Q: What does LDA give for the Ru(Ir) defect (9-fold site) in Ir5Sn7 [I4mm] (substituted fraction x = 1/15) (remark: doubtful: it includes the strain energy of another functional's geometry)?
A: The energy of substitution is 0.3 eV.